Relaxed structures from a DFT study of these cases:
- (cyclopentadienyl)tris(dimethylamido)hafnium adsorbed on TiN(111), with a full layer of NH in the places of the next N
- the reaction N-H* + HfCp(NMe2)3 → N-Hf(C5H5)(NMe2)2* + HNMe2 (HfCp(NMe2)3 = (cyclopentadienyl)tris(dimethylamido)hafnium) on TiN(111), with a full layer of NH in the places of the next N
- the reaction N-H* + HfCp(NMe2)3 → N-Hf(NMe2)3* + CpH (HfCp(NMe2)3 = (cyclopentadienyl)tris(dimethylamido)hafnium) on TiN(111), with a full layer of NH in the places of the next N

They can include metastable forms and reference structures, such as a clean host or a free molecule. Learned potentials proposed many of the starting structures, and made any amorphous part.

A slab (C11H35HfN51O12Ti48), relaxed in r2SCAN+rVV10 with the first 48 atoms held:
158
Lattice="10.3475 0 0 -5.1737 8.9612 0 0 0 32.5" pbc="T T F"
O 1.725 0 6
O 6.898 0 6
O -0.862 1.494 6
O 4.312 1.494 6
O 1.725 2.987 6
O 6.898 2.987 6
O -0.862 4.481 6
O 4.312 4.481 6
O -3.449 5.974 6
O 1.725 5.974 6
O -0.862 7.468 6
O 4.312 7.468 6
Ti 3.449 0 6.95
Ti 8.623 0 6.95
Ti 0.862 1.494 6.95
Ti 6.036 1.494 6.95
Ti -1.725 2.987 6.95
Ti 3.449 2.987 6.95
Ti 0.862 4.481 6.95
Ti 6.036 4.481 6.95
Ti -1.725 5.974 6.95
Ti 3.449 5.974 6.95
Ti -4.312 7.468 6.95
Ti 0.862 7.468 6.95
N 0 0 8.17
N 5.174 0 8.17
N 2.587 1.494 8.17
N 7.761 1.494 8.17
N 0 2.987 8.17
N 5.174 2.987 8.17
N -2.587 4.481 8.17
N 2.587 4.481 8.17
N 0 5.974 8.17
N 5.174 5.974 8.17
N -2.587 7.468 8.17
N 2.587 7.468 8.17
Ti 1.725 0 9.389
Ti 6.898 0 9.389
Ti -0.862 1.494 9.389
Ti 4.312 1.494 9.389
Ti 1.725 2.987 9.389
Ti 6.898 2.987 9.389
Ti -0.862 4.481 9.389
Ti 4.312 4.481 9.389
Ti -3.449 5.974 9.389
Ti 1.725 5.974 9.389
Ti -0.862 7.468 9.389
Ti 4.312 7.468 9.389
N 3.45 0.001 10.612
N 8.623 0 10.61
N 0.863 1.495 10.61
N 6.036 1.494 10.613
N -1.724 2.988 10.612
N 3.449 2.987 10.611
N 0.862 4.481 10.613
N 6.037 4.48 10.609
N -1.724 5.974 10.61
N 3.45 5.975 10.611
N -4.311 7.468 10.611
N 0.862 7.467 10.611
Ti 0.002 0 11.833
Ti 2.586 1.493 11.835
Ti 7.761 1.495 11.834
Ti 0.001 2.989 11.835
Ti 5.178 2.991 11.834
Ti -2.585 4.478 11.834
Ti 2.587 4.482 11.835
Ti -0.003 5.976 11.836
Ti 5.17 5.973 11.833
Ti -2.584 7.471 11.835
Ti 2.587 7.469 11.834
Ti 0 8.959 11.835
N 6.897 -0.001 13.048
N 4.311 1.49 13.05
N 1.723 2.988 13.049
N -3.448 5.973 13.044
N 1.728 0.001 13.054
N -0.862 1.496 13.051
N 6.901 2.986 13.055
N -0.864 4.479 13.055
N 4.311 4.484 13.053
N 1.726 5.974 13.052
N -0.864 7.47 13.057
N 4.31 7.465 13.05
Ti 0.865 1.495 14.284
Ti 6.038 1.492 14.28
Ti -1.728 2.991 14.303
Ti 3.45 2.995 14.273
Ti 0.86 4.482 14.284
Ti 6.038 4.48 14.28
Ti -1.724 5.975 14.281
Ti 3.454 5.976 14.3
Ti -4.31 7.472 14.272
Ti 0.861 7.466 14.282
Ti -1.726 8.957 14.307
Ti 3.45 8.957 14.273
N 10.343 0 15.346
N 5.169 2.987 15.345
N 5.178 0.004 15.361
N 2.589 1.502 15.353
N 7.762 1.485 15.352
N 0.003 2.985 15.362
N 2.586 4.48 15.358
N 7.756 4.487 15.364
N 0.001 5.973 15.358
N 5.184 5.976 15.352
N -2.594 7.461 15.36
N 2.587 7.469 15.359
H -0.001 0.022 16.359
H 5.217 0.025 16.375
H 7.808 1.396 16.361
H 2.636 1.589 16.362
H 0.021 2.972 16.376
H 5.175 2.961 16.358
H 2.528 4.492 16.371
H -2.629 4.562 16.377
H -0.012 5.974 16.373
H 5.284 5.986 16.361
H -2.671 7.372 16.369
H 2.53 7.457 16.372
H 1.831 0.227 17.479
H 7.022 2.777 17.452
H 4.279 4.66 17.799
H 4.291 7.322 17.835
H -1.216 7.956 17.761
H -1.13 3.97 17.994
H 5.654 3.014 18.545
C 6.742 2.973 18.495
C -3.555 8.947 18.529
C 4.295 5.273 18.69
C 4.301 6.684 18.709
H -4.637 8.96 18.663
C -1.536 7.745 18.792
N -2.986 7.668 18.903
C -1.554 4.028 19.009
N 7.346 4.193 18.99
H 2.039 0.798 19.144
H 7.068 2.104 19.091
H -1.06 6.812 19.101
H -1.133 8.545 19.433
H -1.276 3.1 19.533
H -1.067 4.85 19.537
Hf 6.553 5.956 19.702
C 4.342 4.816 20.03
C 4.352 7.104 20.061
H 4.364 3.785 20.352
H 4.381 8.125 20.412
C 4.368 5.948 20.879
N -2.783 6 21.477
H -2.586 8.086 21.575
H 7.519 3.918 21.744
H 4.409 5.934 21.958
C -2.456 7.206 22.208
C -2.596 4.826 22.305
H -1.412 7.188 22.557
H -1.556 4.75 22.656
H -3.088 7.332 23.102
H 7.112 4.845 23.202

A slab (C11H35HfN51O12Ti48), relaxed in r2SCAN+rVV10 with the first 48 atoms held:
158
Lattice="10.3475 0 0 -5.1737 8.9612 0 0 0 32.5" pbc="T T F"
O 1.725 0 6
O 6.898 0 6
O -0.862 1.494 6
O 4.312 1.494 6
O 1.725 2.987 6
O 6.898 2.987 6
O -0.862 4.481 6
O 4.312 4.481 6
O -3.449 5.974 6
O 1.725 5.974 6
O -0.862 7.468 6
O 4.312 7.468 6
Ti 3.449 0 6.95
Ti 8.623 0 6.95
Ti 0.862 1.494 6.95
Ti 6.036 1.494 6.95
Ti -1.725 2.987 6.95
Ti 3.449 2.987 6.95
Ti 0.862 4.481 6.95
Ti 6.036 4.481 6.95
Ti -1.725 5.974 6.95
Ti 3.449 5.974 6.95
Ti -4.312 7.468 6.95
Ti 0.862 7.468 6.95
N 0 0 8.17
N 5.174 0 8.17
N 2.587 1.494 8.17
N 7.761 1.494 8.17
N 0 2.987 8.17
N 5.174 2.987 8.17
N -2.587 4.481 8.17
N 2.587 4.481 8.17
N 0 5.974 8.17
N 5.174 5.974 8.17
N -2.587 7.468 8.17
N 2.587 7.468 8.17
Ti 1.725 0 9.389
Ti 6.898 0 9.389
Ti -0.862 1.494 9.389
Ti 4.312 1.494 9.389
Ti 1.725 2.987 9.389
Ti 6.898 2.987 9.389
Ti -0.862 4.481 9.389
Ti 4.312 4.481 9.389
Ti -3.449 5.974 9.389
Ti 1.725 5.974 9.389
Ti -0.862 7.468 9.389
Ti 4.312 7.468 9.389
N 3.45 0 10.61
N 8.623 0 10.61
N 0.862 1.494 10.61
N 6.036 1.495 10.61
N -1.724 2.988 10.611
N 3.45 2.989 10.612
N 0.863 4.481 10.613
N 6.036 4.482 10.612
N -1.724 5.974 10.611
N 3.449 5.974 10.612
N -4.311 7.467 10.611
N 0.863 7.467 10.611
Ti 0 0.001 11.832
Ti 5.178 0.005 11.831
Ti 2.586 1.495 11.833
Ti 7.759 1.492 11.83
Ti 0.001 2.988 11.834
Ti 5.174 2.986 11.836
Ti -2.584 4.484 11.837
Ti 2.588 4.483 11.839
Ti 0.003 5.973 11.835
Ti 5.174 5.975 11.839
Ti -2.59 7.466 11.833
Ti 2.586 7.467 11.835
N 9.485 1.491 13.045
N 6.896 2.985 13.049
N -0.861 7.466 13.043
N -3.452 8.959 13.048
N 6.897 0.002 13.052
N 4.314 1.497 13.051
N 1.724 2.99 13.055
N -0.859 4.482 13.055
N 4.31 4.482 13.055
N -3.448 5.976 13.058
N 1.724 5.973 13.057
N 4.313 7.466 13.053
Ti 3.455 0.006 14.26
Ti 8.623 0 14.273
Ti 0.865 1.49 14.279
Ti 6.037 1.492 14.299
Ti 3.45 2.989 14.289
Ti 8.623 2.983 14.268
Ti 0.857 4.482 14.304
Ti 6.034 4.487 14.282
Ti -1.724 5.972 14.293
Ti 3.446 5.977 14.292
Ti -4.306 7.47 14.298
Ti 0.863 7.472 14.282
N 2.585 1.489 15.345
N -2.576 7.474 15.347
N 0 0.003 15.36
N 7.767 1.496 15.355
N -0.005 2.977 15.351
N 5.176 2.99 15.359
N 2.587 4.479 15.366
N 7.759 4.476 15.352
N -0.004 5.984 15.362
N 5.173 5.975 15.362
N 2.588 7.471 15.357
N -0.006 8.957 15.355
H 2.582 1.47 16.359
H 7.806 1.48 16.369
H -0.029 2.907 16.361
H 5.208 3.04 16.372
H 7.783 4.373 16.36
H 2.607 4.47 16.381
H 5.152 5.985 16.377
H -0.007 6.086 16.373
H -2.467 7.544 16.351
H 2.571 7.494 16.372
H -0.093 8.922 16.367
H 5.107 8.952 16.372
H 0.436 4.405 17.61
H -3.068 5.983 17.632
H 6.147 1.3 17.708
H 3.941 2.146 17.738
H -3.593 8.582 17.909
H -1.228 4.596 18.161
H 2.108 6.066 18.156
C -0.187 4.684 18.471
C -3.142 6.508 18.575
C 5.985 0.787 18.667
C 3.794 1.679 18.723
C -3.427 7.885 18.72
H 1.429 8.847 18.656
H 2.728 1.484 18.846
N 4.577 0.468 18.857
N 0.127 6.026 18.923
C 1.568 6.123 19.115
H 0.002 3.941 19.264
H 6.362 1.445 19.467
H 4.086 2.43 19.476
H 1.845 7.053 19.614
Hf -1.049 7.572 19.613
H 1.936 5.298 19.744
C -2.968 5.959 19.869
H -2.732 4.929 20.096
C -3.427 8.188 20.103
H 1.578 0.199 20.544
C -3.149 6.995 20.814
N -0.122 7.816 21.417
H 4.896 0.944 21.508
H 0.145 5.753 21.699
H -3.074 6.9 21.887
C 5.127 0.096 22.156
C 0.201 6.687 22.263
H 6.134 0.252 22.573
H 1.22 6.772 22.67
H 4.425 0.116 23.005
H -0.482 6.604 23.125

A slab (C11H35HfN51O12Ti48), relaxed in r2SCAN+rVV10 with the first 48 atoms held:
158
Lattice="10.3475 0 0 -5.1737 8.9612 0 0 0 32.5" pbc="T T F"
O 1.725 0 6
O 6.898 0 6
O -0.862 1.494 6
O 4.312 1.494 6
O 1.725 2.987 6
O 6.898 2.987 6
O -0.862 4.481 6
O 4.312 4.481 6
O -3.449 5.974 6
O 1.725 5.974 6
O -0.862 7.468 6
O 4.312 7.468 6
Ti 3.449 0 6.95
Ti 8.623 0 6.95
Ti 0.862 1.494 6.95
Ti 6.036 1.494 6.95
Ti -1.725 2.987 6.95
Ti 3.449 2.987 6.95
Ti 0.862 4.481 6.95
Ti 6.036 4.481 6.95
Ti -1.725 5.974 6.95
Ti 3.449 5.974 6.95
Ti -4.312 7.468 6.95
Ti 0.862 7.468 6.95
N 0 0 8.17
N 5.174 0 8.17
N 2.587 1.494 8.17
N 7.761 1.494 8.17
N 0 2.987 8.17
N 5.174 2.987 8.17
N -2.587 4.481 8.17
N 2.587 4.481 8.17
N 0 5.974 8.17
N 5.174 5.974 8.17
N -2.587 7.468 8.17
N 2.587 7.468 8.17
Ti 1.725 0 9.389
Ti 6.898 0 9.389
Ti -0.862 1.494 9.389
Ti 4.312 1.494 9.389
Ti 1.725 2.987 9.389
Ti 6.898 2.987 9.389
Ti -0.862 4.481 9.389
Ti 4.312 4.481 9.389
Ti -3.449 5.974 9.389
Ti 1.725 5.974 9.389
Ti -0.862 7.468 9.389
Ti 4.312 7.468 9.389
N 3.449 0 10.612
N 8.624 0 10.609
N 0.864 1.493 10.611
N 6.036 1.494 10.611
N -1.724 2.988 10.61
N 3.45 2.987 10.611
N 0.863 4.481 10.61
N 6.036 4.481 10.611
N -1.725 5.975 10.611
N 3.449 5.974 10.611
N -4.311 7.468 10.611
N 0.861 7.468 10.611
Ti 0 0.001 11.834
Ti 5.175 0 11.836
Ti 2.588 1.496 11.838
Ti 7.764 1.491 11.83
Ti 0.002 2.989 11.831
Ti 5.174 2.989 11.835
Ti -2.586 4.48 11.834
Ti 2.587 4.477 11.833
Ti 0 5.974 11.832
Ti 5.177 5.974 11.836
Ti -2.589 7.469 11.839
Ti 2.584 7.474 11.832
N 9.485 1.491 13.05
N 6.898 2.989 13.048
N -0.861 4.48 13.049
N 1.72 5.975 13.045
N 4.312 7.472 13.047
N 1.723 0 13.054
N 4.31 1.497 13.053
N 1.727 2.987 13.056
N 4.313 4.476 13.052
N 6.897 5.974 13.057
N -0.861 7.468 13.053
N 1.726 8.96 13.055
Ti 3.451 0.003 14.283
Ti 0.866 1.491 14.283
Ti 6.042 1.493 14.272
Ti -1.723 2.986 14.27
Ti 3.454 2.991 14.305
Ti 0.861 4.475 14.285
Ti 6.035 4.492 14.298
Ti -1.726 5.975 14.284
Ti 3.448 5.978 14.254
Ti -4.313 7.471 14.294
Ti 0.862 7.466 14.295
Ti 3.445 8.956 14.295
N 2.586 4.489 15.346
N 5.174 0.003 15.353
N 10.346 0.001 15.363
N 2.59 1.492 15.362
N 7.762 1.5 15.353
N -0.003 2.986 15.357
N 5.179 2.988 15.364
N -2.582 4.475 15.351
N 0.002 5.967 15.355
N 5.165 5.98 15.352
N -2.583 7.47 15.357
N 2.588 7.46 15.357
H 10.318 0.004 16.378
H 5.141 0.061 16.364
H 2.566 1.484 16.378
H 7.791 1.531 16.366
H -0.025 2.934 16.37
H 5.283 2.941 16.372
H -2.55 4.433 16.363
H 2.595 4.604 16.351
H -0.009 5.946 16.368
H 5.052 6.03 16.361
H 2.585 7.365 16.369
H -2.57 7.487 16.371
H 6.765 5.717 17.582
H 7.049 0.034 17.664
H 3.747 3.416 17.708
H 0.083 7.457 17.721
H 1.206 4.177 17.954
H -4.212 7.989 18.072
H 5.825 4.365 18.213
C 6.239 5.34 18.471
C 3.244 3.62 18.643
C 0.421 7.099 18.705
C 2.205 8.645 18.653
H 3.285 8.803 18.711
C 1.895 4.018 18.772
H 0.11 6.06 18.81
N 5.208 6.266 18.898
N 1.854 7.247 18.856
C 5.807 7.587 19.044
H 6.997 5.196 19.259
H 6.905 0.33 19.411
H -0.125 7.689 19.46
H 5.112 8.296 19.496
Hf 3.295 5.99 19.617
H -3.652 7.547 19.695
C 3.805 3.55 19.943
C 1.62 4.2 20.149
H 4.825 3.287 20.181
H 0.681 4.519 20.578
C 2.801 3.903 20.874
N 3.551 6.96 21.397
H 1.628 7.786 21.512
H 5.508 6.244 21.654
H 2.915 3.953 21.947
C 2.501 7.615 22.145
C 4.718 6.739 22.224
H 2.836 8.59 22.533
H 5.125 7.688 22.604
H 2.18 7.02 23.015
H 4.491 6.112 23.102

A slab (C11H35HfN51O12Ti48), relaxed in r2SCAN+rVV10 with the first 48 atoms held:
158
Lattice="10.3475 0 0 -5.1737 8.9612 0 0 0 32.5" pbc="T T F"
O 1.725 0 6
O 6.898 0 6
O -0.862 1.494 6
O 4.312 1.494 6
O 1.725 2.987 6
O 6.898 2.987 6
O -0.862 4.481 6
O 4.312 4.481 6
O -3.449 5.974 6
O 1.725 5.974 6
O -0.862 7.468 6
O 4.312 7.468 6
Ti 3.449 0 6.95
Ti 8.623 0 6.95
Ti 0.862 1.494 6.95
Ti 6.036 1.494 6.95
Ti -1.725 2.987 6.95
Ti 3.449 2.987 6.95
Ti 0.862 4.481 6.95
Ti 6.036 4.481 6.95
Ti -1.725 5.974 6.95
Ti 3.449 5.974 6.95
Ti -4.312 7.468 6.95
Ti 0.862 7.468 6.95
N 0 0 8.17
N 5.174 0 8.17
N 2.587 1.494 8.17
N 7.761 1.494 8.17
N 0 2.987 8.17
N 5.174 2.987 8.17
N -2.587 4.481 8.17
N 2.587 4.481 8.17
N 0 5.974 8.17
N 5.174 5.974 8.17
N -2.587 7.468 8.17
N 2.587 7.468 8.17
Ti 1.725 0 9.389
Ti 6.898 0 9.389
Ti -0.862 1.494 9.389
Ti 4.312 1.494 9.389
Ti 1.725 2.987 9.389
Ti 6.898 2.987 9.389
Ti -0.862 4.481 9.389
Ti 4.312 4.481 9.389
Ti -3.449 5.974 9.389
Ti 1.725 5.974 9.389
Ti -0.862 7.468 9.389
Ti 4.312 7.468 9.389
N 3.45 0.001 10.611
N 8.624 0.002 10.612
N 0.863 1.495 10.612
N 6.037 1.494 10.612
N -1.724 2.987 10.612
N 3.45 2.987 10.611
N 0.862 4.48 10.611
N 6.036 4.48 10.611
N -1.725 5.974 10.61
N 3.449 5.975 10.61
N -4.312 7.469 10.609
N 0.862 7.468 10.61
Ti 5.175 0.002 11.834
Ti 2.589 1.497 11.837
Ti 7.762 1.496 11.838
Ti 0.001 2.988 11.839
Ti 5.176 2.986 11.835
Ti 2.584 4.479 11.833
Ti 7.76 4.48 11.834
Ti 0 5.975 11.831
Ti 5.177 5.979 11.831
Ti -2.589 7.466 11.83
Ti 2.586 7.469 11.833
Ti -5.174 8.96 11.836
N 4.313 4.478 13.043
N 1.721 5.973 13.048
N -0.862 7.466 13.044
N -3.452 8.959 13.05
N 6.897 0.003 13.055
N -0.863 1.494 13.054
N 4.315 1.496 13.055
N 1.726 2.988 13.058
N 6.898 2.986 13.057
N -0.861 4.479 13.052
N 6.896 5.976 13.052
N 4.314 7.471 13.051
Ti 8.624 0.002 14.289
Ti 0.861 1.499 14.282
Ti 6.031 1.496 14.303
Ti -1.727 2.99 14.292
Ti 3.45 2.984 14.294
Ti 0.867 4.482 14.297
Ti 6.036 4.485 14.281
Ti -1.724 5.974 14.272
Ti 3.454 5.98 14.26
Ti -4.311 7.466 14.301
Ti 0.864 7.465 14.28
Ti -1.724 8.957 14.266
N 2.597 4.487 15.347
N 2.585 7.463 15.345
N -0.004 8.952 15.35
N 0.002 0.003 15.36
N 2.587 1.489 15.352
N 7.761 1.493 15.366
N -0.001 2.988 15.363
N 5.171 2.996 15.362
N -2.586 4.484 15.356
N 0 5.977 15.359
N 5.168 5.97 15.355
N -2.58 7.47 15.355
H 0.026 0.056 16.372
H 2.606 1.377 16.36
H 7.783 1.487 16.381
H -0.018 2.999 16.378
H 5.17 3.098 16.374
H -2.601 4.509 16.37
H 2.697 4.558 16.351
H 5.073 5.927 16.366
H -0.065 5.966 16.372
H 2.577 7.446 16.358
H -2.538 7.452 16.368
H -0.034 8.898 16.362
H 5.677 1.43 17.608
H 2.154 2.962 17.645
H 6.13 7.292 17.681
H 3.928 8.123 17.751
H 1.593 5.552 17.921
H 7.326 3.121 18.145
H 4.016 1.59 18.176
C 5.058 1.696 18.476
C 2.076 3.488 18.587
H 6.612 5.874 18.61
C 5.985 6.769 18.638
C 1.771 4.86 18.732
C 3.786 7.637 18.728
N 4.583 6.434 18.842
H 2.722 7.428 18.848
N 5.353 3.042 18.929
C 6.794 3.164 19.109
H 5.27 0.954 19.265
H -3.981 7.424 19.438
H 4.069 8.378 19.495
H 7.058 4.096 19.611
Hf 4.158 4.578 19.612
H 7.182 2.342 19.731
C 2.262 2.943 19.883
H 2.518 1.919 20.111
C 1.774 5.167 20.114
H 1.592 6.137 20.554
C 2.072 3.979 20.826
N 5.087 4.853 21.41
H 4.946 6.944 21.466
H 5.345 2.793 21.721
H 2.154 3.887 21.899
C 5.174 6.106 22.128
C 5.406 3.735 22.272
H 6.183 6.261 22.539
H 6.426 3.82 22.677
H 4.475 6.145 22.979
H 4.724 3.667 23.136

A slab (C11H35HfN51O12Ti48), relaxed in r2SCAN+rVV10 with the first 48 atoms held:
158
Lattice="10.3475 0 0 -5.1737 8.9612 0 0 0 32.5" pbc="T T F"
O 1.725 0 6
O 6.898 0 6
O -0.862 1.494 6
O 4.312 1.494 6
O 1.725 2.987 6
O 6.898 2.987 6
O -0.862 4.481 6
O 4.312 4.481 6
O -3.449 5.974 6
O 1.725 5.974 6
O -0.862 7.468 6
O 4.312 7.468 6
Ti 3.449 0 6.95
Ti 8.623 0 6.95
Ti 0.862 1.494 6.95
Ti 6.036 1.494 6.95
Ti -1.725 2.987 6.95
Ti 3.449 2.987 6.95
Ti 0.862 4.481 6.95
Ti 6.036 4.481 6.95
Ti -1.725 5.974 6.95
Ti 3.449 5.974 6.95
Ti -4.312 7.468 6.95
Ti 0.862 7.468 6.95
N 0 0 8.17
N 5.174 0 8.17
N 2.587 1.494 8.17
N 7.761 1.494 8.17
N 0 2.987 8.17
N 5.174 2.987 8.17
N -2.587 4.481 8.17
N 2.587 4.481 8.17
N 0 5.974 8.17
N 5.174 5.974 8.17
N -2.587 7.468 8.17
N 2.587 7.468 8.17
Ti 1.725 0 9.389
Ti 6.898 0 9.389
Ti -0.862 1.494 9.389
Ti 4.312 1.494 9.389
Ti 1.725 2.987 9.389
Ti 6.898 2.987 9.389
Ti -0.862 4.481 9.389
Ti 4.312 4.481 9.389
Ti -3.449 5.974 9.389
Ti 1.725 5.974 9.389
Ti -0.862 7.468 9.389
Ti 4.312 7.468 9.389
N 3.449 0.001 10.611
N 8.624 0.001 10.611
N 0.863 1.494 10.611
N 6.036 1.494 10.611
N -1.724 2.987 10.611
N 3.449 2.988 10.611
N 0.862 4.481 10.611
N 6.036 4.481 10.612
N -1.725 5.974 10.61
N 3.45 5.975 10.61
N -4.311 7.469 10.611
N 0.863 7.468 10.611
Ti 0.002 0.001 11.836
Ti 5.177 0.002 11.833
Ti 2.585 1.497 11.835
Ti 7.759 1.493 11.834
Ti 0.001 2.986 11.836
Ti 5.172 2.985 11.834
Ti -2.585 4.482 11.835
Ti 2.589 4.481 11.834
Ti -0.001 5.977 11.832
Ti 5.175 5.979 11.835
Ti -2.588 7.466 11.834
Ti 2.585 7.47 11.833
N 6.897 2.984 13.05
N 4.309 4.479 13.049
N 1.723 5.978 13.048
N -0.86 7.465 13.049
N 1.721 0 13.052
N 6.897 0 13.056
N -0.859 1.493 13.052
N 4.313 1.497 13.051
N 1.725 2.985 13.055
N -0.865 4.483 13.05
N -3.448 5.977 13.056
N 4.315 7.469 13.051
Ti 3.45 0.001 14.258
Ti 8.628 0.001 14.278
Ti 0.867 1.495 14.3
Ti 6.038 1.494 14.298
Ti -1.724 2.986 14.278
Ti 3.445 2.988 14.296
Ti 0.86 4.481 14.271
Ti 6.033 4.483 14.271
Ti -1.727 5.974 14.296
Ti 3.45 5.978 14.273
Ti -4.305 7.468 14.302
Ti 0.866 7.47 14.296
N 2.584 4.49 15.347
N 7.757 4.475 15.348
N 0.001 0.001 15.367
N 5.168 0 15.354
N 2.592 1.49 15.359
N 7.763 1.497 15.359
N -0.004 2.991 15.354
N 5.176 2.988 15.358
N 0.004 5.975 15.356
N 5.169 5.971 15.353
N -2.581 7.472 15.36
N 2.59 7.466 15.357
H 2.651 1.404 16.37
H 7.819 1.473 16.372
H -0.023 3.018 16.368
H 5.164 3.023 16.371
H 7.694 4.403 16.358
H 2.531 4.572 16.355
H 0.001 5.95 16.369
H 5.137 5.945 16.367
H -2.505 7.548 16.371
H 2.651 7.488 16.37
H -5.17 8.958 16.383
H -0.105 8.955 16.363
H 3.278 3.211 17.501
H -1.764 5.655 17.541
H 6.059 1.342 17.844
H -3.912 6.832 17.83
H 1.138 1.945 17.907
H 0.93 7.64 17.866
C 3.551 2.975 18.538
H 4.638 2.958 18.6
C -1.522 5.933 18.576
C 6.047 0.723 18.731
H -0.437 5.973 18.665
C 0.898 8.273 18.743
C 1.52 1.837 18.934
C -3.584 7.048 18.858
N -2.137 7.192 18.942
N 2.971 1.718 18.966
H 3.195 3.807 19.167
H -1.879 5.117 19.225
H -4.098 7.95 19.191
H 1.038 0.968 19.385
H 1.187 2.72 19.502
H 6.414 6.22 19.496
Hf -1.379 8.945 19.709
C 5.976 1.171 20.073
C 0.843 7.845 20.092
H 5.928 2.199 20.401
H 0.832 6.821 20.438
C 5.965 0.034 20.916
N -2.406 8.913 21.476
H -2.484 6.823 21.632
H 2.691 2.039 21.682
H 5.914 0.042 21.994
C -2.674 7.712 22.238
C 2.502 1.136 22.266
H 1.454 1.162 22.602
H -3.722 7.679 22.572
H -2.048 7.647 23.143
H 3.128 1.178 23.172

A slab (C11H35HfN51O12Ti48), relaxed in r2SCAN+rVV10 with the first 48 atoms held:
158
Lattice="10.3475 0 0 -5.1737 8.9612 0 0 0 32.5" pbc="T T F"
O 1.725 0 6
O 6.898 0 6
O -0.862 1.494 6
O 4.312 1.494 6
O 1.725 2.987 6
O 6.898 2.987 6
O -0.862 4.481 6
O 4.312 4.481 6
O -3.449 5.974 6
O 1.725 5.974 6
O -0.862 7.468 6
O 4.312 7.468 6
Ti 3.449 0 6.95
Ti 8.623 0 6.95
Ti 0.862 1.494 6.95
Ti 6.036 1.494 6.95
Ti -1.725 2.987 6.95
Ti 3.449 2.987 6.95
Ti 0.862 4.481 6.95
Ti 6.036 4.481 6.95
Ti -1.725 5.974 6.95
Ti 3.449 5.974 6.95
Ti -4.312 7.468 6.95
Ti 0.862 7.468 6.95
N 0 0 8.17
N 5.174 0 8.17
N 2.587 1.494 8.17
N 7.761 1.494 8.17
N 0 2.987 8.17
N 5.174 2.987 8.17
N -2.587 4.481 8.17
N 2.587 4.481 8.17
N 0 5.974 8.17
N 5.174 5.974 8.17
N -2.587 7.468 8.17
N 2.587 7.468 8.17
Ti 1.725 0 9.389
Ti 6.898 0 9.389
Ti -0.862 1.494 9.389
Ti 4.312 1.494 9.389
Ti 1.725 2.987 9.389
Ti 6.898 2.987 9.389
Ti -0.862 4.481 9.389
Ti 4.312 4.481 9.389
Ti -3.449 5.974 9.389
Ti 1.725 5.974 9.389
Ti -0.862 7.468 9.389
Ti 4.312 7.468 9.389
N 3.449 0.001 10.611
N 8.623 0.002 10.611
N 0.862 1.494 10.611
N 6.037 1.495 10.611
N -1.724 2.987 10.612
N 3.45 2.988 10.611
N 0.862 4.48 10.611
N 6.037 4.481 10.612
N -1.724 5.974 10.61
N 3.449 5.975 10.61
N -4.311 7.469 10.61
N 0.862 7.468 10.61
Ti 0 0 11.834
Ti 5.177 0.003 11.832
Ti 2.587 1.497 11.836
Ti 7.759 1.494 11.837
Ti 0.001 2.985 11.84
Ti 5.174 2.986 11.835
Ti -2.585 4.483 11.836
Ti 2.588 4.482 11.835
Ti 0.001 5.975 11.833
Ti 5.175 5.978 11.831
Ti -2.589 7.463 11.832
Ti 2.586 7.469 11.831
N 4.31 4.478 13.047
N 1.723 5.975 13.049
N -0.861 7.464 13.044
N 4.314 7.47 13.049
N -3.453 8.96 13.048
N 6.898 0.002 13.055
N -0.861 1.493 13.054
N 4.314 1.498 13.053
N 1.725 2.986 13.058
N 6.897 2.984 13.053
N -0.862 4.482 13.054
N -3.448 5.976 13.055
Ti 8.626 0.005 14.282
Ti 0.863 1.493 14.296
Ti 6.033 1.495 14.303
Ti 3.442 2.983 14.299
Ti 8.62 2.987 14.282
Ti 0.863 4.48 14.287
Ti 6.034 4.486 14.272
Ti -1.723 5.974 14.296
Ti 3.451 5.979 14.268
Ti -4.303 7.468 14.296
Ti 0.87 7.47 14.283
Ti -1.724 8.959 14.255
N -0.006 8.956 15.347
N 2.588 1.483 15.352
N 7.762 1.496 15.363
N -0.003 2.989 15.359
N 5.172 2.992 15.364
N 2.591 4.489 15.351
N 7.758 4.478 15.352
N 0.005 5.98 15.357
N 5.168 5.973 15.352
N -2.579 7.474 15.355
N 2.59 7.465 15.355
N -5.172 8.959 15.364
H 2.6 1.366 16.361
H 7.776 1.48 16.378
H -0.033 2.995 16.373
H 5.163 3.1 16.372
H 7.721 4.424 16.364
H 2.612 4.551 16.363
H 0.023 5.99 16.37
H 5.121 5.982 16.365
H -2.49 7.524 16.367
H 2.635 7.476 16.369
H -0.105 8.906 16.353
H 5.178 8.936 16.378
H 2.023 3.018 17.564
H 6.78 6.143 17.631
H 5.532 1.532 17.707
H -1.356 5.329 17.742
H 0.942 7.907 17.982
H 0.352 1.357 18.098
H 3.663 2.879 18.194
C 2.611 2.765 18.457
C 5.595 1.002 18.648
C -3.45 6.641 18.604
H -4.091 7.526 18.589
C -1.242 5.8 18.729
N -2.058 6.991 18.845
C 0.737 8.594 18.792
N 2.313 1.42 18.911
H -0.185 6.021 18.876
C 0.87 1.298 19.068
H 2.365 3.511 19.232
H 6.511 5.958 19.379
H -1.531 5.043 19.477
H 0.595 0.359 19.552
Hf -1.673 8.852 19.624
H 0.473 2.112 19.696
C 5.375 1.539 19.941
H 5.103 2.56 20.168
C 0.706 8.28 20.172
H 0.887 7.309 20.611
C 5.557 0.5 20.884
N -2.649 8.575 21.397
H -2.513 6.484 21.462
H 2.266 1.676 21.697
H 5.452 0.586 21.955
C -2.773 7.323 22.11
C 2.171 0.734 22.243
H -3.802 7.17 22.47
H 1.132 0.655 22.597
H -2.118 7.284 22.996
H 2.811 0.795 23.139
